PBE+D3(BJ) gives TaAsCl (space group P-3m1) a density of 8.588 g/cm3, a mean nearest-neighbour (NN) spacing of 2.596 Å, a length of lattice vector a of 3.135 Å and a cell length c of 26.47 Å.

DFT-PBEsol predicts that ZrTiCN (space group P4/mmm) (+1.5% [100] uniaxial strain) has a volume of 11.2 A^3/atom.